Q: What does PBE0 give for C4Se6 (space group P21/c) (at p = 4 GPa)?
A: The theoretical band gap is 2.2 eV.

Task: estimate the r²SCAN result for Ga2Ge2Te7 (space group C2/m) (remark: doubtful: it includes the strain energy of another functional's geometry).
Answer: energy of formation 0.0 eV/atom

Q: What does LDA give for L21 TiFe2Si?
A: The Poisson's ratio (Hill average) is 0.248, the longitudinal speed of sound in a polycrystal is 8.208 km/s, the transverse speed of sound in a polycrystal is 4.750 km/s and the elastic Debye temperature is 708.1 K.

Q: What does GGA-PBEsol give for In2TaNbO8 (space group P2)?
A: The theoretical band gap is 3.4 eV.

Q: What does GGA-PBEsol give for Nb2MnFeIr2Al2 (space group P-4m2)?
A: The volume is 14 Å³/atom.

Task: estimate the HSE result for Sb6AlN3As4 (space group R3m) (remark: doubtful: it includes the strain energy of another functional's geometry).
Answer: energy of formation 0.3 eV/atom

Q: What does SG4 give for Rb2AuCuSe2 (space group C2/m)?
A: The hole mass (harmonic mean over directions) is 0.393 m_e, the shear modulus (Hill average) is 6.67 GPa, the Young's modulus (Hill average) is 17.41 GPa, the Poisson's ratio (Hill average) is 0.305 and the longitudinal speed of sound in a polycrystal is 2.231 km/s.

Task: estimate the vdW-DF3-opt2 result for TiNb3CN3 (space group P3m1) (uniaxially strained by -2.4% along [11-20]).
Answer: theoretical band gap 0.0 eV

Q: What does r²SCAN give for Sc2TiNbGe2 (space group P-4m2) (-3% (001) biaxial strain)?
A: The density of states within about 0.2 eV of the Fermi level is 0.859 states/eV per atom, the energy relative to the unstrained cell is 26.17 meV/atom and the mean in-plane stress, positive in tension is -7.365 GPa.

Task: estimate the r2SCAN+rVV10 result for C7H7NO3S (space group P-1).
Answer: energy of formation -0.2 eV/atom

Task: estimate the GGA-PBEsol result for Co9B2Ge4 (space group I-42m) (+4.5% uniaxial strain along [001]).
Answer: net moment 0.3 μB/atom

Task: estimate the WC result for CrWN2 (space group Pmm2).
Answer: density of states within about 0.2 eV of the Fermi level 0.632 states/eV per atom and mean Fermi velocity 3.320 10⁵ m/s

In experiments on unstrained CdS (P63mc), the hole mass is 0.8 m_e (300 K). In experiments on unstrained CdS (wurtzite, P63mc), the band gap is 2.41 eV (direct).
Task: estimate the HSE result for wurtzite CdS (space group P63mc) (uniaxially strained by +0.5% along [1-100]).
Answer: theoretical smallest direct gap 2.185 eV, hole mass (harmonic mean over directions) 0.407 m_e, energy relative to the unstrained cell 0.074 meV/atom and uniaxial stress, positive in tension 0.264 GPa

Task: estimate the r2SCAN+rVV10 result for TaSn3S8 (space group P-3m1) (remark: doubtful: it includes the strain energy of another functional's geometry).
Answer: energy of formation -0.7 eV/atom

Task: estimate the r²SCAN result for LaCdGa (space group P63/mmc).
Answer: density of states within about 0.2 eV of the Fermi level 0.537 states/eV per atom

Task: estimate the LDA result for FeB (space group P-6m2) (+0.75% uniaxial strain along [1-100]).
Answer: density of states within about 0.2 eV of the Fermi level 0.435 states/eV per atom, mean Fermi velocity 3.674 10⁵ m/s, energy relative to the unstrained cell 0.524 meV/atom and uniaxial stress, positive in tension 2.950 GPa

Q: What does r2SCAN+rVV10 give for C7H11NO4 (space group P21) (at p = 4 GPa) (remark: doubtful)?
A: The mean electron mass is 3.81 m_e.

Q: What does GGA-PBEsol give for Fe5CoPd2Ni2 (space group P4/mmm) (-1% (001) biaxial strain)?
A: The lattice constant a is 2.572 Å, the lattice constant c is 17.73 Å, the density is 9.466 g/cm³, the mean distance to the nearest neighbour is 2.499 Å, the shortest distance from Fe to its first shell of neighbours is 2.449 Å and the longest distance from Fe to its first shell of neighbours is 2.649 Å.

Q: What does WC give for Ba3Sc2Bi4 (space group C2/m) (+1.5% (100) biaxial strain)?
A: The hole mass (harmonic mean over directions) is 0.467 m_e.

Q: What does SOGGA give for Ni8PdAuSn2 (space group P-1) (at p = 7.5 GPa)?
A: The volume is 12 Å³/atom.

Q: What does LDA give for Cu3Pt2Ni (space group P3m1) (remark: doubtful: it includes the strain energy of another functional's geometry)?
A: The energy of formation is 0.0 eV/atom.

Task: estimate the r²SCAN result for Pb2Sn3O8 (space group C2/m).
Answer: density 7.310 g/cm³, mean distance to the nearest neighbour 2.113 Å, lattice constant a 12.52 Å, lattice constant b 6.362 Å, lattice constant c 5.454 Å and β of the conventional cell 110.0 °

Q: What does r²SCAN give for ScBi3Ru2O9 (space group C2/m) (at 20 GPa)?
A: The lattice constant a is 16.39 Å, the lattice constant b is 5.583 Å, the lattice constant c is 3.881 Å, the density is 9.570 g/cm³, the mean distance to the nearest neighbour is 2.025 Å and the longest distance from Bi to its first shell of neighbours is 2.926 Å.

Q: What does GGA-PBEsol give for AgMnS2 (space group R3m) (lattice fixed to that of AgMnSe2)?
A: The net moment is 1.0 μB/atom.

Q: What does rSCAN give for Rb2O8IBr (space group I-4m2) (at 7.5 GPa)?
A: The theoretical smallest direct gap is 3.402 eV.

Task: estimate the r²SCAN result for K2CuC2O6 (space group Fdd2) (at 9 GPa).
Answer: largest spin moment on one atom 0.665 μB

Task: estimate the GGA-PBEsol result for K2AlH5 (space group P4/mmm).
Answer: lowest optical phonon at the zone centre (negative if imaginary) 102.7 cm⁻¹

Q: What does r²SCAN give for HfZr2Mn3 (space group P-3m1) (FM state)?
A: The energy of formation is 0.0 eV/atom.

Task: estimate the SCAN result for Cs3RhO4 (space group I4/mmm) (remark: doubtful: it includes the strain energy of another functional's geometry).
Answer: energy of formation -1.2 eV/atom

Task: estimate the HLE17 result for GeTiO3 (space group P4mm).
Answer: onset of strong absorption (10 per μm) 2.960 eV, reflectance at 589 nm 18.20 %, refractive index at 589 nm 2.488, extinction coefficient at 589 nm 0.000, refractive index at 193 nm 2.704 and extinction coefficient at 193 nm 1.710

Task: estimate the GGA-PBEsol result for Ru2Ag2Co (space group R3m).
Answer: volume 14 Å³/atom

Task: estimate the GGA-PBEsol result for MgCd2Sn2O5 (space group Cm).
Answer: mean electron mass 0.58 m_e